First-principles data

[ωB97X-D3(BJ)] gaseous Rh(hfac)(CO), name: carbonyl(hexafluoroacetylacetonato)rhodium: shortest central atom–ligand distance d(Rh–O) = 1.993 Å, maximum centre-to-ligand Rh–O distance = 2.007 Å, Rh(center)–C(ligand) distance = 1.861 Å, minimum C-Rh-O angle = 90 deg, maximum bond angle θ(C-Rh-O) = 178 deg, O-Rh-O bond angle = 93 deg
[ωB97X-D3(BJ)] gaseous RhO(OH)⁺, doublet, cation of: hydroxooxorhodium: shortest central atom–ligand distance d(Rh–O) = 1.620 Å, maximum centre-to-ligand Rh–O distance = 1.795 Å, O-Rh-O bond angle = 145 deg
[ωB97X-D3(BJ)] gaseous Rh(acac)(C4H6)⁻, doublet, anion of: (acetylacetonato)(butadiene)rhodium: shortest central atom–ligand distance d(Rh–O) = 2.134 Å, maximum centre-to-ligand Rh–O distance = 2.212 Å, shortest central atom–ligand distance d(Rh–C) = 2.083 Å, maximum centre-to-ligand Rh–C distance = 2.357 Å, smallest C4H6-Rh-O angle = 124 degrees, largest C4H6-Rh-O angle = 145 degrees
[ωB97X-D3(BJ)] gaseous Rh(acac)(CO), name: (acetylacetonato)(carbonyl)rhodium: shortest central atom–ligand distance d(Rh–O) = 1.984 Å, maximum centre-to-ligand Rh–O distance = 1.995 Å, Rh(center)–C(ligand) distance = 1.851 Å, minimum C-Rh-O angle = 89 deg, maximum bond angle θ(C-Rh-O) = 177 deg, O-Rh-O bond angle = 94 deg